Computed values

Q: What does GGA-PBEsol give for beta-Ga2Se3 in Cc (+0.8% biaxial strain in the (001) plane) (remark: without LO-TO splitting)?
A: The highest Γ-point phonon frequency is 277 cm-1.

Task: estimate the r²SCAN result for LaAuPd2 in R3m (remark: without LO-TO splitting).
Answer: highest Γ-point phonon frequency 189 cm-1

Q: What does GGA-PBEsol give for YHf2TaO8 in I-4m2 (remark: doubtful: two programs disagree under PBEsol; without LO-TO splitting)?
A: The highest Γ-point phonon frequency is 893 cm-1.

Q: What does MACE-MPA-0 (machine-learned potential) give for Ag5Pt in Pmmm (remark: without LO-TO splitting)?
A: The highest Γ-point phonon frequency is 150 cm-1.

Q: What does r²SCAN+D3(BJ) give for NbReS3Se in P3m1 (remark: without LO-TO splitting)?
A: The highest Γ-point phonon frequency is 409 cm-1.

Task: estimate the r²SCAN result for Hg3Te2I2 in I213 (remark: without LO-TO splitting).
Answer: highest Γ-point phonon frequency 175 cm-1

Task: estimate the GGA-PBEsol result for Mg4SeTe3 in Cmmm (remark: without LO-TO splitting).
Answer: highest Γ-point phonon frequency 306 cm-1

Task: estimate the SevenNet-l3i5 (machine-learned potential) result for La2SnN in R-3m (remark: without LO-TO splitting).
Answer: highest Γ-point phonon frequency 270 cm-1